DFT results

The band of the O-H stretch of hydrogen-bonded OH bonded to Si (one mode per cell) at the reacting site before the step Hf-O-H* + Ti(OMe)4 → Hf-O-Ti(OMe)3* + MeOH (earlier: HfCl4 binds at O-H and loses Cl as HCl, then H2O replaces the grafted group's Cl with OH, releasing HCl (three times)) on α-cristobalite SiO2(101) surface with 4.9 single silanol groups per nm² (slab model with a cell area of 1.6 nm²) was studied in rev-vdW-DF2 (remark: such values missed their lab check in r2SCAN+rVV10), where its harmonic wavenumber equals 3229 cm-1.